Q: What does DFT (r2SCAN) give for a neutral Ti-on-Zn antisite in ZnTiN2 (I-42d) (40-atom cell)?
A: The calculated max. energy gap near EF is 2.043 eV and the calculated electronic gap between occupied and empty levels is 0.000 eV.